{"compound": "Cu3Au-type Zn3Ti", "method": "SevenNet-0 (machine-learned potential)", "G_VRH [GPa]": 23.50, "Young's modulus E in the Hill approximation [GPa]": 65.60, "single-crystal elastic constant C11 [GPa]": 139.2, "single-crystal elastic constant C12 [GPa]": 87.57, "single-crystal elastic constant C44 [GPa]": 22.07, "Voigt-Reuss-Hill Poisson ratio ν_VRH": 0.396}
{"compound": "GaAlSbAs", "space_group": "Cm, #8", "method": "PET-OMat-S (machine-learned potential)", "G_VRH [GPa]": 32.13, "Young's modulus E in the Hill approximation [GPa]": 80.29, "Voigt-Reuss-Hill Poisson ratio ν_VRH": 0.249, "empirically estimated Vickers hardness [GPa]": 4.851, "longitudinal sound velocity v_l (polycrystalline) [km/s]": 4.609, "polycrystalline transverse sound velocity [km/s]": 2.663}
{"compound": "paraelectric hexagonal GaYO3", "method": "MACE-MPA-0 (machine-learned potential)", "G_VRH [GPa]": 68.75, "Young's modulus E in the Hill approximation [GPa]": 180.4, "relative total energy (Pnma phase taken as zero) [meV atom⁻¹]": -14.60, "Voigt-Reuss-Hill Poisson ratio ν_VRH": 0.312, "longitudinal sound velocity v_l (polycrystalline) [km/s]": 6.844, "polycrystalline transverse sound velocity [km/s]": 3.578}
{"compound": "Co2PdSi6", "space_group": "P-3m1", "method": "PET-OMat-S (machine-learned potential)", "G_VRH [GPa]": 46.06, "Young's modulus E in the Hill approximation [GPa]": 124.6, "single-crystal elastic constant C11 [GPa]": 206.9, "single-crystal elastic constant C12 [GPa]": 109.1, "single-crystal elastic constant C13 [GPa]": 113.7, "single-crystal elastic constant C33 [GPa]": 179.7}
{"compound": "CrTiCN", "space_group": "R3m", "method": "PET-OMat-S (machine-learned potential)", "G_VRH [GPa]": 103.5, "Young's modulus E in the Hill approximation [GPa]": 268.1, "single-crystal elastic constant C11 [GPa]": 375.9, "single-crystal elastic constant C12 [GPa]": 148.8, "single-crystal elastic constant C13 [GPa]": 125.5, "single-crystal elastic constant C33 [GPa]": 405.7}
{"compound": "Al4PAs3", "space_group": "Amm2, #38", "method": "GFN1-xTB (tight binding)", "G_VRH [GPa]": 30.38, "Young's modulus E in the Hill approximation [GPa]": 79.41, "Voigt-Reuss-Hill Poisson ratio ν_VRH": 0.307, "empirically estimated Vickers hardness [GPa]": 4.588, "longitudinal sound velocity v_l (polycrystalline) [km/s]": 5.576, "polycrystalline transverse sound velocity [km/s]": 2.944}
{"compound": "Pt2Cr3Re3", "space_group": "Amm2, #38", "method": "PET-OMat-S (machine-learned potential)", "G_VRH [GPa]": 111.6, "Young's modulus E in the Hill approximation [GPa]": 292.6}
{"compound": "VTiO4", "space_group": "I-4m2, #119", "system": "relaxed from the Pmn2_1 phase", "method": "GGA-PBEsol", "G_VRH [GPa]": 46.25, "Young's modulus E in the Hill approximation [GPa]": 127.9, "highest Γ-point phonon frequency of the simulation cell [cm⁻¹]": 617.0, "highest spin magnetic moment among all atomic sites [Bohr magnetons]": 0.730, "relative total energy (P-421m phase taken as zero) [meV atom⁻¹]": 14.12, "Voigt-Reuss-Hill Poisson ratio ν_VRH": 0.383}
{"compound": "Al4Hf8CN3", "space_group": "P-3m1, #164", "method": "PET-OMat-S (machine-learned potential)", "G_VRH [GPa]": 94.44, "Young's modulus E in the Hill approximation [GPa]": 233.2, "single-crystal elastic constant C11 [GPa]": 269.0, "single-crystal elastic constant C12 [GPa]": 71.10, "single-crystal elastic constant C13 [GPa]": 97.81, "single-crystal elastic constant C33 [GPa]": 245.1}
{"compound": "Ag2CoSn", "space_group": "Pm", "method": "SevenNet-0 (machine-learned potential)", "remark": "doubtful: it relaxed to a cell whose proportions differ from the given one's by over 8%", "G_VRH [GPa]": 12.74, "Young's modulus E in the Hill approximation [GPa]": 36.06, "Voigt-Reuss-Hill Poisson ratio ν_VRH": 0.416, "longitudinal sound velocity v_l (polycrystalline) [km/s]": 3.098, "polycrystalline transverse sound velocity [km/s]": 1.177, "θ_D from elastic constants [K]": 152.4}
{"compound": "Ni3Co3Fe2", "space_group": "P-4m2, #115", "method": "PET-OMat-S (machine-learned potential)", "G_VRH [GPa]": 87.08, "Young's modulus E in the Hill approximation [GPa]": 224.1, "single-crystal elastic constant C11 [GPa]": 235.6, "single-crystal elastic constant C12 [GPa]": 135.5, "single-crystal elastic constant C13 [GPa]": 149.3, "single-crystal elastic constant C33 [GPa]": 237.7}
{"compound": "Mo3WTaN5", "space_group": "P3m1, #156", "method": "PET-OMAD-S (machine-learned potential)", "G_VRH [GPa]": 135.2, "Young's modulus E in the Hill approximation [GPa]": 357.3, "single-crystal elastic constant C11 [GPa]": 515.2, "single-crystal elastic constant C12 [GPa]": 202.2, "single-crystal elastic constant C13 [GPa]": 245.3, "single-crystal elastic constant C33 [GPa]": 596.9}
{"compound": "ScTiO3", "space_group": "R3c, #161", "method": "SevenNet-l3i5 (machine-learned potential)", "G_VRH [GPa]": 61.32, "Young's modulus E in the Hill approximation [GPa]": 165.6, "single-crystal elastic constant C11 [GPa]": 277.5, "single-crystal elastic constant C12 [GPa]": 158.2, "single-crystal elastic constant C13 [GPa]": 138.1, "single-crystal elastic constant C33 [GPa]": 246.3}
{"compound": "SnAu6Ge", "space_group": "Pmm2, #25", "method": "PET-OMAD-S (machine-learned potential)", "G_VRH [GPa]": 18.92, "Young's modulus E in the Hill approximation [GPa]": 54.05, "Voigt-Reuss-Hill Poisson ratio ν_VRH": 0.428, "longitudinal sound velocity v_l (polycrystalline) [km/s]": 3.070, "polycrystalline transverse sound velocity [km/s]": 1.087, "θ_D from elastic constants [K]": 140.8}
{"compound": "Sn3Ge2", "space_group": "P4/mbm", "method": "PET-OMat-S (machine-learned potential)", "G_VRH [GPa]": 11.50, "Young's modulus E in the Hill approximation [GPa]": 31.99, "single-crystal elastic constant C11 [GPa]": 58.02, "single-crystal elastic constant C12 [GPa]": 43.11, "single-crystal elastic constant C13 [GPa]": 45.31, "single-crystal elastic constant C33 [GPa]": 58.63}
{"compound": "ZnMgO2", "space_group": "P3m1, #156", "method": "rigid-ion Morse (force field)", "G_VRH [GPa]": 34.35, "Young's modulus E in the Hill approximation [GPa]": 94.91, "relative total energy (Pmn21 phase taken as zero) [meV atom⁻¹]": 1.08}